Computed values

[DFT (PBE)] O6 Ti1 W1 Zn1 (space group Cm): conduction-band effective mass = 1.51 m_0
[DFT (PBE)] Cl4 Cs1 K3 (space group R3̄m): conduction-band effective mass = 0.45 m_0
[DFT (PBEsol)] Ga1 In3 Se2 Te2, sheet, uniaxial strain εyy = +1%, y in-plane and ⊥ shortest lattice vector: conduction-band effective mass = 0.18 m_0
[DFT (PBEsol)] Ga1 N4 Sc2 Y1 (space group Cm), at 12 GPa: conduction-band effective mass = 0.27 m_0
[DFT (PBEsol)] Ge1 Hf2 O8 Si1 (space group I4̄): conduction-band effective mass = 1.20 m_0
[r2SCAN meta-GGA] Al3 As2 Sb1 (space group P3m1): conduction-band effective mass = 0.33 m_0
[DFT (PBE)] Al1 Ga1 In1 O6 Sc1 (space group R3), uniaxial strain ∥ [0001]: +3%: conduction-band effective mass = 0.33 m_0
[DFT (PBE)] Ba1 Ca1 O6 Ti2 (space group P4/mmm), under biaxial strain of -0.75% in the (001) plane: conduction-band effective mass = 0.55 m_0
[LAK] ScInGa2O6 (space group P-3m1): conduction-band effective mass = 0.34 m_0
[r2SCAN meta-GGA] tetragonal WO₃ (space group P4/ncc), under biaxial strain of +1.2% in the (001) plane (remark: doubtful): conduction-band effective mass = 0.29 m_0 [lab value: unstrained WO3 (P21/c): electron mass 0.9 m_e (298 K, approximate value)]
[DFT (PBEsol)] Cd2 Mg1 Te4 Zn1 (space group P3m1): conduction-band effective mass = 0.10 m_0
[RPBE] anatase TiO2 (space group I41/amd), +1% biaxial strain in the (110) plane: conduction-band effective mass = 0.63 m_0 [lab value: unstrained TiO2 (anatase, I41/amd): electron mass 1 m_e (single crystal)]